| compound | space group | case | method | remark | result |
|---|---|---|---|---|---|
| AlN(10-10), with one NH2 on each top Al and one H on each top N | - | Al atom (bonded to 3 C, and to N of the surface) of intact adsorbed AlMe3, coverage 1.08 per nm² | HSE06 ΔSCF on r²SCAN+rVV10 geometries | its lab check passed, but had no case like this | EB(Al 2p3/2) − EB(substrate Al 2p3/2) -1.20 eV |
| protolytic elimination of H₂ from SiHCl₃ + PH₃ to form PH₂SiCl₃ in the gas phase | - | - | r²SCAN-D4//ωB97X-D3(BJ) | the same calculation in ωB97M-V missed its lab check on activation energies | H(TS) − H(separated reactants) at 298 K on the singlet (S = 0) surface 205.3 kJ mol⁻¹ |
| perovskite CaTiO₃ with 1 Ca replaced by La and 1 Ti by Sc in a supercell of 8 formula units | - | single SQS, zero stress, space group P1, pseudocubic axes with a ≤ b ≤ c | PBEsol on r²SCAN+rVV10 geometries | not checked against measurements | average oxygen Born charge along a -3.03 e; mean oxygen dynamical effective charge along the b axis -3.02 e; mean Born effective charge Z*cc of O -3.00 e |
| SiO₂(101) (α-cristobalite, 4.9 single silanols/nm²) | - | loss peak (mostly the O-H stretch of weakly hydrogen-bonded OH bonded to Si; the higher in wavenumber of 2 such) in the infrared difference spectrum (after less before, reacting groups only, field normal to the surface, 20 cm-1 line width) of the step O-H* + Hf(OiPr)4 → O-Hf(OiPr)3* + iPrOH, A_cell = 1.6 nm² | r²SCAN+rVV10 | such values missed their lab check in r2SCAN+rVV10; the product may have lower forms | ν̃_harm 3773 cm⁻¹ |
| h-BN | P6₃/mmc | Vac(N)-C(B) pair, at the measured lattice, charge +1, spin 1/2, about C2v symmetry, nucleus: C with 2 N at 1.32 Å, part of the defect and with the most spin | DD-PBE0 on HSE06 geometries | - | A_iso(¹³C) 606 MHz; ¹³C anisotropic hyperfine parameter b (A∥ = a + 2b) 54.6 MHz; spin density integrated over the atom's Voronoi cell 0.585 electrons |
| bare Ir(111) | - | band of the umbrella of CH3 bonded to C (2 modes per cell) at the reacting site after the step ZnEt* → Zn* + Et* (earlier: ZnEt2 dissociates at its bond to Et), 1.0 nm² cell | PBEsol | such values missed their lab check in r2SCAN+rVV10; the product may have lower forms | harmonic vibrational frequency (intensity-weighted average) 1307 cm⁻¹ |
| GaN(101̄0):OH,H (one OH per top Ga, one H per top N) with 4.1 OH nm⁻² → F | - | reaction OH(surface) + HF(g) → F(surface) + H2O(g), A = 0.99 nm² per surface cell | RPBE//r²SCAN+rVV10 | not checked against measurements | avg. reaction energy, zero to current coverage -0.33 eV; coverage-averaged reaction energy, 2.0 nm⁻² → this coverage -0.33 eV |
| amorphous In-Ga-Zn oxide (In:Ga:Zn = 2:1:1) | - | O atom (neighbours Ga at 1.85 Å (which has 4 O), Zn at 1.99 Å (4 O), In at 2.12 Å (6 O), In at 2.33 Å (5 O)), defect-free, quenched sample 5, 1 eV broadening, energy scale calibrated to ZnO's measured peak | r²SCAN with a full core hole | not checked against measurements; a learned potential made the glass | O K-edge XAS peak cross-section (1st of 2 peaks) 1.12 Mb; X-ray absorption cross-section σ at the 2nd of 2 O K-edge peaks 0.96 Mb |
| Si-Si bond oxidation in an aqueous medium with ClO⁻ as the oxidant (silicon represented by a SiH₂F-SiH₃ cluster) | - | 1 M etchant, +3 explicit H2O, multi-step oxidation | ωB97M-V/SMD//B3LYP-D4 | this method missed its lab check; rough, as its top isn't a saddle; only the oxidant's O transfer was searched, and its Cl transfer may be much faster | gas-phase electronic energy component of the Gibbs free energy of activation at 25 °C -60.1 kJ mol⁻¹; implicit solvation term in ΔG‡ (25 °C) 38.9 kJ mol⁻¹; zero-point energy contribution to the Gibbs free energy of activation at 25 °C 9.3 kJ mol⁻¹; thermal enthalpy component of the free energy barrier at 25 °C -2.5 kJ mol⁻¹; -TΔS term in the Gibbs free energy barrier at 25 °C 55.1 kJ mol⁻¹ |
| As-doped SnO₂ (P42/mnm, 2.08% of Sn sites substituted, 5.7×10²⁰ cm⁻³) | - | periodically repeated neutral dopants, lattice constants fixed at the undoped r2SCAN values, no SOC | LAK on r²SCAN geometries | the same calculation in HSE06 missed its lab check | computed band gap change of the undoped host at the same electron concentration in a jellium background -0.001 eV; optical gap widening in a charged cell of the undoped host with as many extra electrons and a uniform positive background 0.991 eV; optical mass of the pristine host at the same free-electron density with compensating jellium 0.350 m₀; unscreened ħω_p (undoped host, same electron count, jellium background) 1.50 eV |
| bare monoclinic HfO2(-111) | - | band of the Hf-O stretch of O bonded to Hf and Mo (mixed with the Mo-O stretch of O bonded to three Hf and Mo; Hf-O stretch of O bonded to two Hf and Mo; one mode per cell) at the reacting site after the step MoO2Cl2 → MoO2Cl* + Cl*, 1.3 nm² cell | PBEsol | not checked against measurements; the product may have lower forms | per-cell infrared absorption intensity for light polarized normal to the surface 25 km/mol |
| quartz-type GeO₂ | - | Si(Ge)-Hf(Ge) pair, charge 0, atom: Hf with 4 O at 1.94 Å, part of the defect | HSE06 ΔSCF on r²SCAN geometries | such values missed their lab check, which had only other elements; the frozen core may make Hf's shifts 10 to 20% too large | ΔEB(Hf 4f) relative to Hf_Ge (q = 0) 0.06 eV |